Computed values

With PBEsol, we obtain for SrBaZr2O6 (space group Pmm2) (remark: doubtful) a direction-averaged hole mass m_h (harmonic mean) of 1.264 m0.
With PBE, we obtain for In3Ga2AlN6 (space group #8) a direction-averaged hole mass m_h (harmonic mean) of 0.287 m0.
Calculations on beta-TaNO (space group P21/c) with PBE yield a direction-averaged hole mass m_h (harmonic mean) of 1.207 m0.
Calculations on Cs3Cl2Br (space group #71) (-2.4% uniaxial deformation along [100]) with vdW-DF-cx (remark: doubtful) yield a direction-averaged hole mass m_h (harmonic mean) of 1.637 m0.
Calculations on a 2D sheet of SnGeSSe (uniaxial strain of +2% parallel to the shortest primitive vector) with PBEsol yield a direction-averaged hole mass m_h (harmonic mean) of 0.182 m0, a total energy per atom referenced to zero strain of 1.728 meV per atom and an in-plane uniaxial stress (+ tensile, − compressive) of 1.361 N/m.
With SCAN, we obtain for BiFe2AlO6 (space group R3) (-1.6% biaxial strain in the (0001) plane) a direction-averaged hole mass m_h (harmonic mean) of 1.430 m0 and a largest on-site spin moment of 3.971 μ_B.
With PBEsol, we obtain for wurtzite AlP (space group P63mc) a direction-averaged hole mass m_h (harmonic mean) of 0.448 m0, a G_H of 44.07 GPa, a Young's modulus (Voigt–Reuss–Hill average) of 113.1 GPa, an elastic stiffness constant C11 of 152.1 GPa and an elastic stiffness constant C12 of 61.29 GPa.
With LDA, we obtain for SnGe2SeTe2 (space group #156) a direction-averaged hole mass m_h (harmonic mean) of 0.107 m0.
With PBEsol, we obtain for B5P3As2 (space group #160) a direction-averaged hole mass m_h (harmonic mean) of 0.261 m0, a G_H of 146.9 GPa, a Young's modulus (Voigt–Reuss–Hill average) of 336.2 GPa, an elastic stiffness constant C11 of 366.8 GPa and an elastic stiffness constant C12 of 61.27 GPa.
With PBE, we obtain for GeSi6C7 (space group #160) a direction-averaged hole mass m_h (harmonic mean) of 0.651 m0.
With r²SCAN, we obtain for rutile-type SiO2 a direction-averaged hole mass m_h (harmonic mean) of 1.237 m0.
With LDA, we obtain for HfZr2TiO8 (space group #6) (+0.5% uniaxial deformation along [001]) a direction-averaged hole mass m_h (harmonic mean) of 2.485 m0, a total energy per atom referenced to zero strain of 0.032 meV per atom and a uniaxial stress σ (positive in tension) of 0.201 GPa.
With RPBE, we obtain for LuVS4 (space group I41/amd) (-1% uniaxial strain along [110]) a direction-averaged hole mass m_h (harmonic mean) of 1.188 m0.
With PBEsol, we obtain for HfZrN2O (space group #8) ((010) in-plane biaxial strain of +4.5%, no out-of-plane cell relaxation) a direction-averaged hole mass m_h (harmonic mean) of 1.063 m0, a total energy per atom referenced to zero strain of 72.43 meV per atom and a direction-averaged in-plane stress σ_ip (positive for tension) of 19.96 GPa.
With PBE+D3, we obtain for Ga2AlAs3 (space group #44) (+0.8% uniaxial deformation along [010]) a direction-averaged hole mass m_h (harmonic mean) of 0.114 m0, a total energy per atom referenced to zero strain of 0.489 meV per atom and a uniaxial stress σ (positive in tension) of 0.845 GPa.
Calculations on LaScCr2O6 (space group #146) (pressure: 5 GPa) with r²SCAN yield a direction-averaged hole mass m_h (harmonic mean) of 4.445 m0 and a largest on-site spin moment of 2.745 μ_B.